crystal; space group; system; method; remark; result
WC (tungsten carbide); P6̄m2, hexagonal; Re diffusion by exchange with a vacancy, substituting for W, as a complex with a vacant W site; DFT (r2SCAN); "not checked against measurements; activation energies built on it missed their lab check"; "migration energy along [001] 4.19 eV; upper-bound activation energy for migration in three dimensions 4.70 eV; highest saddle-point energy for solute jumps, relative to the most stable solute–vacancy pair 3.64 eV"
Hf; P6₃/mmc, hexagonal; Zr diffusion by exchange with a vacancy, substituting for Hf, as a complex with a vacant Hf site; optB86b-vdW on r2SCAN geometries; not checked against measurements; "migration barrier in all three dimensions 0.94 eV; highest saddle-point energy for solute jumps, relative to the most stable solute–vacancy pair 0.72 eV; impurity–vacancy binding energy (positive if attractive) 0.03 eV"
Ni₂Si (nickel silicide); Pnma, orthorhombic; Ni vacancy (Va(Ni)) diffusion, self-diffusion, lattice parameters ordered b < a < c; PBEsol on r2SCAN geometries; "not checked against measurements; activation energies built on it missed their lab check"; "activation energy for migration within the (100) plane 1.10 eV; upper-bound activation energy for migration in three dimensions 1.47 eV"
diffusion of the interstitial C along the Σ5 (210)[001] symmetric tilt grain boundary in fluorite NiSi2; -; -; DFT (PBEsol); not checked against measurements; "migration energy along [001] 2.00 eV; migration energy along [12̄0] 2.00 eV; migration barrier along the easiest direction, referenced to bulk 1.51 eV; migration barrier in the easiest direction minus the bulk's, plus the segregation energy -1.08 eV"